DFT results

CH3Cl adsorbed on Si-terminated CoSi2(111) / detailed balance with unit sticking on optB88-vdW//rev-vdW-DF2 (remark: the same calculation in rev-vdW-DF2 missed its lab check on binding energies) / log10 k_des (s⁻¹) at 200 °C: 11.2 / log10 k_des (s⁻¹) at 300 °C: 11.6 / log10 k_des (s⁻¹) at 400 °C: 11.9
HN(CH3)2 on Ni(111) / detailed balance with unit sticking on optB88-vdW//rev-vdW-DF2 (remark: the same calculation in rev-vdW-DF2 missed its lab check on binding energies) / log10 k_des (s⁻¹) at 200 °C: 4.6 / log10 k_des (s⁻¹) at 300 °C: 6.7 / log10 k_des (s⁻¹) at 400 °C: 8.2
Al(iPr-amd)(CH3)2 adsorbed on Cu(111), iPr-amd: N,N'-diisopropylacetamidinate / detailed balance with unit sticking on r²SCAN+rVV10//rev-vdW-DF2 (remark: the same calculation in rev-vdW-DF2 missed its lab check on binding energies) / log10 k_des (s⁻¹) at 200 °C: 5.9 / log10 k_des (s⁻¹) at 300 °C: 8.1 / log10 k_des (s⁻¹) at 400 °C: 9.5
C2H6 on the γ-TiAl(110) surface terminated by Al / detailed balance with unit sticking on r²SCAN+rVV10//rev-vdW-DF2 (remark: the same calculation in rev-vdW-DF2 missed its lab check on binding energies; the slab's lower magnetic state isn't used) / log10 k_des (s⁻¹) at 200 °C: 12.2 / log10 k_des (s⁻¹) at 300 °C: 12.4 / log10 k_des (s⁻¹) at 400 °C: 12.4
IrF4 adsorbed on Ir(211) / detailed balance with unit sticking on RPBE//rev-vdW-DF2 (remark: the same calculation in rev-vdW-DF2 missed its lab check on binding energies; some starts fell apart, so it may be short-lived) / log10 k_des (s⁻¹) at 200 °C: -6.1 / log10 k_des (s⁻¹) at 300 °C: -2.2 / log10 k_des (s⁻¹) at 400 °C: 0.6
Si-terminated MoSi2(10-11) slab (hexagonal bulk structure) with MoO2Cl2 adsorbed / detailed balance with unit sticking on r²SCAN+rVV10//rev-vdW-DF2 (remark: the same calculation in rev-vdW-DF2 missed its lab check on binding energies) / log10 k_des (s⁻¹) at 200 °C: -21.4 / log10 k_des (s⁻¹) at 300 °C: -14.5 / log10 k_des (s⁻¹) at 400 °C: -9.7
Mo(110) with adsorbed cyclo-CH2CH2CH2CH2CHCH / detailed balance with unit sticking on rev-vdW-DF2 (remark: this method missed its lab check on binding energies) / log10 k_des (s⁻¹) at 200 °C: -1.2 / log10 k_des (s⁻¹) at 300 °C: 2.0 / log10 k_des (s⁻¹) at 400 °C: 4.3
adsorbed SiF3N(CH3)2 on the silicon-terminated (210) surface of HfSi (indexed with b < c < a) / detailed balance with unit sticking on rev-vdW-DF2 (remark: this method missed its lab check on binding energies) / log10 k_des (s⁻¹) at 200 °C: 9.1 / log10 k_des (s⁻¹) at 300 °C: 10.6 / log10 k_des (s⁻¹) at 400 °C: 11.6